{"formula": "the reaction WF2* → WF* + F* on Si-terminated tetragonal WSi2(112)", "xc": "rev-vdW-DF2", "remark": "this method puts whole depositions too far uphill", "ΔrE for separately adsorbed species [eV]": -1.30}
{"formula": "wurtzite CoO(0001) with 5.7 bridging OH per nm² (a model of native cobalt oxide)", "case": "inhibitor layer of butylphosphonic acid (bound by BuPO3H2 → PC4H10O3* + H*), 1.40 nm² cell", "xc": "r2SCAN+rVV10", "remark": "this method missed its lab check on layers' densities and losses; some protons have moved", "saturation packing density, limited by available sites or by a loss of over 1.3 eV in energy gain relative to the first molecule [molecules per nm²]": 2.8}
{"formula": "atomic H adsorbed on bare 4H-SiC(11-20)", "case": "coverage 0.93 per nm²", "xc": "ωB97M-V//r2SCAN+rVV10", "remark": "the same calculation in r2SCAN+rVV10 missed its lab check", "adsorption energy, negative when adsorption is favourable [eV]": -2.89, "E_ads (vs. ½ H2) [eV]": -0.54}
{"formula": "gas-phase reaction TaF4(SMe) → TaF4 + SMe", "xc": "ωB97M-V//PBE0-D3(BJ)", "remark": "not checked against measurements", "BDE at 298 K [kJ/mol]": 307.1, "reaction Gibbs energy, ΔrG, at T = 298 K and p = 1 bar [kJ/mol]": 258, "reaction Gibbs energy, ΔrG, at T = 500 K and p = 1 bar [kJ/mol]": 223, "reaction Gibbs energy, ΔrG, at T = 700 K and p = 1 bar [kJ/mol]": 188}
{"formula": "bare Ru(0001)", "case": "reaction [C6H17N2Si]* + MoO2Cl2 → Cl* + [C6H17N2Si]MoO2Cl* at a full inhibitor layer of bis(dimethylamino)dimethylsilane (bound by SiMe2(NMe2)2 → SiC6H17N2* + ½ H2; 1.9 per nm²), 1.57 nm² cell, gas at 10 Pa", "xc": "transition-state theory on optB88-vdW//r2SCAN+rVV10", "remark": "not checked against measurements; from a constrained structure, not a true saddle; the adsorbed precursor is ionized, so this holds only at about one per cell; with estimated vibrations", "log10(k/s⁻¹) from the adsorbed state at 400 °C": 3.6}
{"formula": "bare tungsten(110)", "case": "reaction [C2H3O2]* + AlMe2(OiPr) → Me* + [C2H3O2]AlMe(OiPr)* (AlMe2(OiPr) = isopropoxodimethylaluminium) at a full inhibitor layer of acetic acid (bound by AcOH → C2H3O2* + ½ H2; 7.4 per nm²), 1.48 nm² cell, gas at 10 Pa", "xc": "transition-state theory on r2SCAN+rVV10", "remark": "not checked against measurements; a higher saddle may lie on the way; from a constrained structure, not a true saddle; with estimated vibrations", "Arrhenius activation energy for reaction from the adsorbed state (250 °C) [eV]": 1.94, "base-10 logarithm of the Arrhenius A factor for reaction from the adsorbed precursor state in s⁻¹ at 250 °C": 13.1, "log10(k/s⁻¹) from the adsorbed state at 250 °C": -5.6, "decadic logarithm of the reverse reaction rate constant, k in s⁻¹, at 250 °C": 11.2, "log10 of the site-normalized forward reaction rate in s⁻¹ at 250 °C, treating the reaction as irreversible": -6.7}
{"formula": "monoclinic HfO2", "case": "pair made of a substitutional carbon impurity at the oxygen site and a substitutional zirconium impurity at the hafnium site, charge +3, at a 3-fold site of O, C1 symmetry, local vibrational mode: the highest of 2", "xc": "r2SCAN meta-GGA", "remark": "its lab check passed, but had no case like this", "ω_harm [cm^-1]": 1032, "harmonic vibrational wavenumber after ¹²C → ¹³C isotopic substitution of the defect's C [cm^-1]": 1008, "ω_harm (¹⁶O→¹⁸O, one O at 1.39 Å from defect C) [cm^-1]": 1015}
{"formula": "fluorite CoSi2 Σ11 (113)[1-10] symmetric tilt boundary with P replacing Co", "case": "1.07 solute atoms per nm²", "xc": "r2SCAN meta-GGA", "remark": "not checked against measurements", "energy of segregation from the same kind of site in bulk CoSi2 to the most stable site (negative if bound) [eV]": -0.30}